Calculated properties

C_Si near the interface of SiO₂ with the polar (0001) and (000-1) faces of 4H-SiC, 4H-SiC(0001) Si face against SiO₂, interface 1, 5.8 Å into the 4H-SiC, 4 C nearest neighbours by HSE06 (remark: one site in one model; one charge is only metastable; this method missed its lab check; includes rebonding) -> E_opt(+1 → 0) above E_V of 4H-SiC 1.35 eV, structural relaxation energy after vertical charging, q = +1 to q = 0 1.54 eV, mass-weighted atomic displacement on charge capture or emission, ΔQ (+1/0) 3.1 amu^½ Å